purple plague (AuAl₂) (space group Fm3̄m), suspended (100)-oriented film, 0.5 nm in thickness,, 3 atomic planes, both outermost planes Al, [011] transport at 300 K; RPBE on rescaled r²SCAN geometries (remark: not checked against measurements); ballistic conductance per width (Fermi level shifted by -0.2 eV) 5.53 G₀/nm; ballistic conductance per width (Fermi level shifted by -0.1 eV) 6.10 G₀/nm; ballistic conductance per width (Fermi level shifted by +0.1 eV) 7.12 G₀/nm; ballistic conductance per width (Fermi level shifted by +0.2 eV) 7.01 G₀/nm
zirconium trialuminide (Al₃Zr) (space group I4/mmm), suspended (101)-oriented film, 0.83 nm in thickness,, D0₂₃ structure, symmetric Al-terminated slab of 17 layers, cut 0.49 Å above the next Al atomic plane, T = 300 K, transport direction [11̄1̄]; RPBE on rescaled r²SCAN geometries (remark: not checked against measurements); ballistic conductance per width 3.58 G₀/nm; ballistic conductance per cross-sectional area 0.332 ×10¹⁵ S/m²; ratio to the bulk's ballistic conductance per area 1.09; ratio to the bulk's conductivity (at the same constant relaxation time) 0.467
niobium (Nb) (space group Im3̄m), suspended (110)-oriented film, 0.7 nm in thickness,, 3 layers of atoms, upper face decorated with ordered hydrogen adatoms (6.4 nm⁻²), J ∥ [11̄1̄], T = 300 K; RPBE on rescaled r²SCAN geometries (remark: not checked against measurements); ballistic conductance per width (Fermi level shifted by -0.2 eV) 10.2 G₀/nm; ballistic conductance per width (Fermi level shifted by -0.1 eV) 10.4 G₀/nm; ballistic conductance per width (Fermi level shifted by +0.1 eV) 10.3 G₀/nm; ballistic conductance per width (Fermi level shifted by +0.2 eV) 10.7 G₀/nm
IrSi (space group Pnma), free-standing 1.25 nm thick (101) film, 18 atomic layers, both faces Ir-terminated and cut 0.21 Å above the next Si layer, 300 K, current along [10-1]; PBEsol on rescaled r²SCAN geometries (remark: not checked against measurements; functionals differ widely on its moments); ballistic conductance per width 4.25 G₀/nm; ballistic conductance per cross-sectional area 0.265 ×10¹⁵ S/m²; ratio to the bulk's ballistic conductance per area 0.976; ratio to the bulk's conductivity (at the same constant relaxation time) 0.793
diplatinum silicide (Pt₂Si) (space group I4/mmm), suspended (101)-oriented film, 2.96 nm in thickness,, 27-atomic-layer slab, both surfaces Pt-terminated, unrelaxed spacing of 0.82 Å to the subsurface Si layer, T = 300 K, transport along [11̄1̄]; PBEsol + non-self-consistent spin-orbit coupling on rescaled r²SCAN geometries (remark: not checked against measurements); ballistic conductance per width 16.9 G₀/nm; ballistic conductance per cross-sectional area 0.443 ×10¹⁵ S/m²; ratio to the bulk's ballistic conductance per area 0.585; ratio to the bulk's conductivity (at the same constant relaxation time) 0.432
triniobium aluminide (Nb₃Al) (space group Pm3̄n), suspended (110)-oriented film, 0.64 nm in thickness,, 7-atomic-layer slab, both surfaces Nb-terminated, unrelaxed spacing of 0.92 Å to the subsurface Al layer, T = 300 K, transport along [001]; RPBE on rescaled r²SCAN geometries (remark: not checked against measurements); ballistic conductance per width 3.98 G₀/nm; ballistic conductance per cross-sectional area 0.476 ×10¹⁵ S/m²; ratio to the bulk's ballistic conductance per area 0.495; ratio to the bulk's conductivity (at the same constant relaxation time) 0.505
gold (Au) (space group Fm3̄m), suspended (111)-oriented film, 0.71 nm in thickness,, 3 layers of atoms, upper face decorated with ordered chlorine adatoms (6.8 nm⁻²), J ∥ [12̄1], T = 300 K; r2SCAN (remark: not checked against measurements; the adsorbed atoms are so close that they probably repel and overlap); ballistic conductance per width 7.16 G₀/nm; ballistic conductance per cross-sectional area 0.776 ×10¹⁵ S/m²; ratio to the bulk's ballistic conductance per area 0.897; ratio to the bulk's conductivity (at the same constant relaxation time) 0.677; ratio to the clean film's ballistic conductance (along the same crystal direction) 0.864
RhAl (space group Pm-3m), free-standing 5.05 nm thick (110) film, 24 atomic layers, 300 K, current along [001]; RPBE on rescaled r²SCAN geometries (remark: not checked against measurements); ballistic conductance per width (Fermi level shifted by -0.2 eV) 27.2 G₀/nm; ballistic conductance per width (Fermi level shifted by -0.1 eV) 29.2 G₀/nm; ballistic conductance per width (Fermi level shifted by +0.1 eV) 34.9 G₀/nm; ballistic conductance per width (Fermi level shifted by +0.2 eV) 42.5 G₀/nm
copper dialuminide (CuAl₂) (space group I4/mcm), suspended (101)-oriented film, 0.75 nm in thickness,, 12 atomic planes, both sides ending in Al 0.34 Å above the adjacent Cu plane as cut, ordered F overlayer adsorbed on the upper side at 4.3 atoms nm⁻², current in the [010] direction at 300 K; PBEsol on rescaled r²SCAN geometries (remark: not checked against measurements); ballistic conductance per width (Fermi level shifted by -0.2 eV) 5.95 G₀/nm; ballistic conductance per width (Fermi level shifted by -0.1 eV) 6.18 G₀/nm; ballistic conductance per width (Fermi level shifted by +0.1 eV) 6.01 G₀/nm; ballistic conductance per width (Fermi level shifted by +0.2 eV) 5.70 G₀/nm
Pt₂Al₃ (space group P3̄m1), suspended (101̄0)-oriented film, 2.99 nm in thickness,, 25 atomic planes, both outermost planes Al, [12̄10] transport at 300 K; PBEsol on rescaled r²SCAN geometries (remark: not checked against measurements); ballistic conductance per width (Fermi level shifted by -0.2 eV) 18.4 G₀/nm; ballistic conductance per width (Fermi level shifted by -0.1 eV) 16.8 G₀/nm; ballistic conductance per width (Fermi level shifted by +0.1 eV) 15.7 G₀/nm; ballistic conductance per width (Fermi level shifted by +0.2 eV) 15.2 G₀/nm
OsAl (space group Pm-3m), free-standing 0.43 nm thick (111) film, 5 atomic layers, both faces Al-terminated, 300 K, current along [10-1]; RPBE on rescaled r²SCAN geometries (remark: not checked against measurements; functionals differ widely on its moments); ballistic conductance per width 5.97 G₀/nm; ballistic conductance per cross-sectional area 1.06 ×10¹⁵ S/m²; ratio to the bulk's ballistic conductance per area 0.793; ratio to the bulk's conductivity (at the same constant relaxation time) 0.489
ScAl (space group Pm3̄m), suspended (100)-oriented film, 1.18 nm in thickness,, 7 atomic planes, both outermost planes Al, [011] transport at 300 K; PBEsol on rescaled r²SCAN geometries (remark: not checked against measurements); ballistic conductance per width (Fermi level shifted by -0.2 eV) 7.49 G₀/nm; ballistic conductance per width (Fermi level shifted by -0.1 eV) 6.59 G₀/nm; ballistic conductance per width (Fermi level shifted by +0.1 eV) 5.95 G₀/nm; ballistic conductance per width (Fermi level shifted by +0.2 eV) 5.44 G₀/nm
Al₃Hf (space group I4/mmm), suspended (001)-oriented film, 2.88 nm in thickness,, D0_22, 13-layer slab with Al termination on both sides, T = 300 K, transport along [010]; r2SCAN (remark: not checked against measurements); ballistic conductance per width (Fermi level shifted by -0.2 eV) 15.8 G₀/nm; ballistic conductance per width (Fermi level shifted by -0.1 eV) 15.4 G₀/nm; ballistic conductance per width (Fermi level shifted by +0.1 eV) 15.6 G₀/nm; ballistic conductance per width (Fermi level shifted by +0.2 eV) 15.8 G₀/nm
tantalum arsenide (TaAs) (space group I4₁md), suspended (001)-oriented film, 0.59 nm in thickness,, thickness: 4 atomic layers, termination: asymmetric (Ta on top), top-side adsorbate: ordered F at 8.4 atoms/nm², temperature: 300 K, transport axis: in-plane <100> with the lower conductance; PBEsol + non-self-consistent spin-orbit coupling on rescaled r²SCAN geometries (remark: not checked against measurements); ballistic conductance per width (Fermi level shifted by -0.2 eV) 3.78 G₀/nm; ballistic conductance per width (Fermi level shifted by -0.1 eV) 3.93 G₀/nm; ballistic conductance per width (Fermi level shifted by +0.1 eV) 3.31 G₀/nm; ballistic conductance per width (Fermi level shifted by +0.2 eV) 2.70 G₀/nm
ditungsten nitride (W₂N) (space group I4₁/amd), suspended (101)-oriented film, 0.75 nm in thickness,, [11̄1̄] transport at 300 K, slab of 12 atomic layers with two tungsten-terminated surfaces, each cleaved 0.94 Å above the subsurface N/W layer; RPBE on rescaled r²SCAN geometries (remark: not checked against measurements; functionals differ widely on its moments); ballistic conductance per width (Fermi level shifted by -0.2 eV) 4.07 G₀/nm; ballistic conductance per width (Fermi level shifted by -0.1 eV) 4.24 G₀/nm; ballistic conductance per width (Fermi level shifted by +0.1 eV) 4.46 G₀/nm; ballistic conductance per width (Fermi level shifted by +0.2 eV) 3.34 G₀/nm
Pd2Al3 (space group P-3m1), free-standing 0.84 nm thick (11-20) film, 4 atomic layers, 300 K, current along [0001]; RPBE on rescaled r²SCAN geometries (remark: not checked against measurements); ballistic conductance per width (Fermi level shifted by -0.2 eV) 6.70 G₀/nm; ballistic conductance per width (Fermi level shifted by -0.1 eV) 6.63 G₀/nm; ballistic conductance per width (Fermi level shifted by +0.1 eV) 6.10 G₀/nm; ballistic conductance per width (Fermi level shifted by +0.2 eV) 6.09 G₀/nm
NbP (space group I41md), free-standing 0.66 nm thick (112) film, 6 atomic layers, unlike faces with the top one Nb-terminated, with 3.4 N atoms/nm² adsorbed in an ordered layer on the top face, 300 K, current along [1-10]; PBEsol on rescaled r²SCAN geometries (remark: not checked against measurements; functionals differ widely on its moments; very sensitive to the Fermi level); ballistic conductance per width (Fermi level shifted by -0.2 eV) 2.23 G₀/nm; ballistic conductance per width (Fermi level shifted by -0.1 eV) 2.02 G₀/nm; ballistic conductance per width (Fermi level shifted by +0.1 eV) 3.22 G₀/nm; ballistic conductance per width (Fermi level shifted by +0.2 eV) 3.41 G₀/nm
PtAl (space group P2₁3), suspended (100)-oriented film, 0.73 nm in thickness,, 6 atomic planes, top and bottom Al/Pt-terminated and truncated 0.92 Å above the next Al/Pt plane, ordered F adatoms on the top face at a coverage of 4.2 nm⁻², 300 K, in-plane transport along the better-conducting <100> axis; PBEsol on rescaled r²SCAN geometries (remark: not checked against measurements); ballistic conductance per width (Fermi level shifted by -0.2 eV) 3.49 G₀/nm; ballistic conductance per width (Fermi level shifted by -0.1 eV) 3.32 G₀/nm; ballistic conductance per width (Fermi level shifted by +0.1 eV) 3.65 G₀/nm; ballistic conductance per width (Fermi level shifted by +0.2 eV) 4.07 G₀/nm
cobalt (Co) (space group P6₃/mmc), suspended (0001)-oriented film, 1.19 nm in thickness,, 6 layers of atoms, upper face decorated with ordered fluorine adatoms (9.6 nm⁻²), J ∥ [11̄00], T = 300 K; PBEsol (remark: not checked against measurements); ballistic conductance per width 15.7 G₀/nm; ballistic conductance per cross-sectional area 1.02 ×10¹⁵ S/m²; ratio to the bulk's ballistic conductance per area 0.941; ratio to the bulk's conductivity (at the same constant relaxation time) 0.883; share of the ballistic conductance in the majority spin channel 43 %
palladium monosilicide (PdSi) (space group Pnma), suspended (010)-oriented film, 1.38 nm in thickness,, number of atomic layers: 8, T: 300 K, transport axis: [100]; r2SCAN (remark: not checked against measurements); ballistic conductance per width 8.70 G₀/nm; ballistic conductance per cross-sectional area 0.489 ×10¹⁵ S/m²; ratio to the bulk's ballistic conductance per area 0.808; ratio to the bulk's conductivity (at the same constant relaxation time) 0.498
titanium disilicide (TiSi₂) (space group Cmcm), suspended (001)-oriented film, 1.07 nm in thickness,, number of atomic layers: 6, T: 300 K, transport axis: [100]; PBEsol on rescaled r²SCAN geometries (remark: not checked against measurements); ballistic conductance per width 5.69 G₀/nm; ballistic conductance per cross-sectional area 0.414 ×10¹⁵ S/m²; ratio to the bulk's ballistic conductance per area 1.09; ratio to the bulk's conductivity (at the same constant relaxation time) 1.04
Ru₂Al₃ (space group I4/mmm), suspended (001)-oriented film, 0.71 nm in thickness,, 5-atomic-layer slab, both surfaces Al-terminated, unrelaxed spacing of 1.26 Å to the subsurface Ru layer, T = 300 K, transport along [010]; RPBE on rescaled r²SCAN geometries (remark: not checked against measurements); ballistic conductance per width (Fermi level shifted by -0.2 eV) 5.70 G₀/nm; ballistic conductance per width (Fermi level shifted by -0.1 eV) 4.94 G₀/nm; ballistic conductance per width (Fermi level shifted by +0.1 eV) 4.26 G₀/nm; ballistic conductance per width (Fermi level shifted by +0.2 eV) 4.04 G₀/nm
iridium (Ir) (space group Fm3̄m), suspended (111)-oriented film, 5.12 nm in thickness,, number of atomic layers: 23, T: 300 K, transport axis: [101̄]; PBEsol + non-self-consistent spin-orbit coupling on rescaled r²SCAN geometries (remark: not checked against measurements); ballistic conductance per width 109 G₀/nm; ballistic conductance per cross-sectional area 1.66 ×10¹⁵ S/m²; ratio to the bulk's ballistic conductance per area 0.855; ratio to the bulk's conductivity (at the same constant relaxation time) 0.733
Ru (space group P63/mmc), free-standing 0.68 nm thick (11-20) film, 5 atomic layers, with 5 N atoms/nm² adsorbed in an ordered layer on the top face, 300 K, current along [0001]; r2SCAN (remark: not checked against measurements; magnetic here, unlike the bulk, perhaps spuriously; functionals differ widely on its moments); ballistic conductance per width (Fermi level shifted by -0.2 eV) 7.76 G₀/nm; ballistic conductance per width (Fermi level shifted by -0.1 eV) 8.33 G₀/nm; ballistic conductance per width (Fermi level shifted by +0.1 eV) 7.76 G₀/nm; ballistic conductance per width (Fermi level shifted by +0.2 eV) 7.36 G₀/nm